DFT results

crystal & symmetry & method & volume [Å³/atom] \\
\hline
Ag1 Cl6 Cs2 Sc1 & Fm-3m, #225 & r²SCAN+rVV10 & 27.9 \\